DFT results

orthorhombic B2 Nb2 Ni3 (Cmmm) / r2SCAN / mean Bader charge (Nb) 1.37 e / mean Bader charge (Ni) -0.30 e / mean Bader charge (B) -0.92 e
orthorhombic As1 Cu1 Se1 (Pnma) / r2SCAN / mean Bader charge (Cu) 0.38 e / mean Bader charge (As) 0.14 e / mean Bader charge (Se) -0.52 e
monoclinic Ge1 O3 Sn1 (P21/c) / r²SCAN+rVV10 / mean Bader charge (Sn) 1.46 e / mean Bader charge (Ge) 2.44 e / mean Bader charge (O) -1.30 e
SrPtIn (P21/m) / r2SCAN / mean Bader charge (Sr) 1.36 e / mean Bader charge (Pt) -1.57 e / mean Bader charge (In) 0.21 e
SrAg4Bi2 (R-3m) / r2SCAN / mean Bader charge (Sr) 1.39 e / mean Bader charge (Ag) -0.05 e / mean Bader charge (Bi) -0.59 e
orthorhombic Co2 Ni3 (Fdd2) / r2SCAN / mean Bader charge (Co) 0.17 e / mean Bader charge (Ni) -0.11 e
Fr2(NH3)H2 (Cm) / r2SCAN / mean Bader charge (Fr) 0.80 e / mean Bader charge (N) -1.29 e / mean Bader charge (H) -0.06 e
PtZn8Ga2 (C2/m) / r2SCAN / mean Bader charge (Pt) -1.19 e / mean Bader charge (Zn) 0.18 e / mean Bader charge (Ga) -0.13 e
monoclinic Cl12 In5 Ti2 (C2/m) / r²SCAN+U+rVV10 / mean Bader charge (In) 0.90 e / mean Bader charge (Ti) 1.90 e / mean Bader charge (Cl) -0.69 e
monoclinic Ge2 Mn1 S6 Sr1 (C2/c) / r²SCAN+rVV10 / mean Bader charge (Sr) 1.56 e / mean Bader charge (Mn) 1.23 e / mean Bader charge (Ge) 1.44 e / mean Bader charge (S) -0.95 e
LaMg2Cu2 (I4/mmm) / r2SCAN / mean Bader charge (La) 1.41 e / mean Bader charge (Mg) 1.28 e / mean Bader charge (Cu) -1.98 e
cubic Ba1 Bi3 (Pm-3m) / r²SCAN+rVV10 / mean Bader charge (Ba) 1.18 e / mean Bader charge (Bi) -0.39 e
Cs6Au2ClF3 (C2/m) / r²SCAN+rVV10 / mean Bader charge (Cs) 0.83 e / mean Bader charge (Au) -0.74 e / mean Bader charge (Cl) -0.85 e / mean Bader charge (F) -0.89 e
monoclinic Au1 Fe1 Sb4 (P21/c) / r2SCAN / mean Bader charge (Fe) 0.13 e / mean Bader charge (Au) -0.68 e / mean Bader charge (Sb) 0.14 e
Mn2RhIr9 (P4/mmm) / r2SCAN / mean Bader charge (Mn) 1.02 e / mean Bader charge (Rh) 0.18 e / mean Bader charge (Ir) -0.25 e
triclinic Al1 Ga12 Zn3 (P-1) / r2SCAN / mean Bader charge (Zn) 0.05 e / mean Bader charge (Ga) -0.08 e / mean Bader charge (Al) 0.85 e
orthorhombic B4 Ir1 Sc1 (Pbam) / r2SCAN / mean Bader charge (Sc) 1.73 e / mean Bader charge (Ir) -0.41 e / mean Bader charge (B) -0.33 e
triclinic F2 Mg1 Mn1 O8 P2 V1 (P1) / r²SCAN+U / mean Bader charge (Mg) 1.78 e / mean Bader charge (Mn) 1.97 e / mean Bader charge (V) 2.07 e / mean Bader charge (P) 3.89 e / mean Bader charge (O) -1.51 e / mean Bader charge (F) -0.77 e
V5Al (Cmmm) / r2SCAN / mean Bader charge (V) 0.06 e / mean Bader charge (Al) -0.30 e
orthorhombic Bi2 Cs2 Li1 Lu1 (Ibam) / r²SCAN+rVV10 / mean Bader charge (Cs) 0.68 e / mean Bader charge (Li) 0.87 e / mean Bader charge (Lu) 1.53 e / mean Bader charge (Bi) -1.88 e
Be2FeF6 (C2/c) / r²SCAN+U / mean Bader charge (Be) 1.79 e / mean Bader charge (Fe) 1.63 e / mean Bader charge (F) -0.87 e
Pd4Sb (I4/m) / r2SCAN / mean Bader charge (Pd) -0.16 e / mean Bader charge (Sb) 0.64 e
orthorhombic Ge4 Mo2 Sc3 (Pnma) / r2SCAN / mean Bader charge (Sc) 1.47 e / mean Bader charge (Mo) 0.18 e / mean Bader charge (Ge) -1.20 e
orthorhombic Cu2 Sc1 Zr1 (Cmcm) / r2SCAN / mean Bader charge (Sc) 1.44 e / mean Bader charge (Zr) 1.28 e / mean Bader charge (Cu) -1.36 e
orthorhombic In1 Sc1 Sn1 Zn1 (Pmmm) / r2SCAN / mean Bader charge (Sc) 1.40 e / mean Bader charge (Zn) -0.29 e / mean Bader charge (In) -0.36 e / mean Bader charge (Sn) -0.75 e
Na2Sb2(C2O4)F6 (C2/c) / r2SCAN / mean Bader charge (Na) 0.91 e / mean Bader charge (Sb) 2.19 e / mean Bader charge (C) 1.75 e / mean Bader charge (O) -1.26 e / mean Bader charge (F) -0.77 e
monoclinic Li5 O6 Ru1 (C2/m) / r2SCAN / mean Bader charge (Li) 0.90 e / mean Bader charge (Ru) 2.35 e / mean Bader charge (O) -1.14 e
Y7Ni5In6Ge3 (P-6) / r2SCAN / mean Bader charge (Y) 1.63 e / mean Bader charge (Ni) -0.96 e / mean Bader charge (In) -0.47 e / mean Bader charge (Ge) -1.26 e
monoclinic F4 H2 Rb2 Si1 (C2/m) / r2SCAN / mean Bader charge (Rb) 0.91 e / mean Bader charge (Si) 3.22 e / mean Bader charge (H) -0.73 e / mean Bader charge (F) -0.89 e
pyrochlore cadmium pyroantimonate / r2SCAN / mean Bader charge (Cd) 1.35 e / mean Bader charge (Sb) 3.15 e / mean Bader charge (O) -1.29 e
Ba6SbSe4 (Cmcm) / r²SCAN+rVV10 / mean Bader charge (Ba) 1.32 e / mean Bader charge (Sb) -1.92 e / mean Bader charge (Se) -1.46 e
monoclinic ordered AgTe0.5Se1.5 (Cc) / r²SCAN+rVV10 / mean Bader charge (Ag) 0.39 e / mean Bader charge (Te) 0.75 e / mean Bader charge (Se) -0.51 e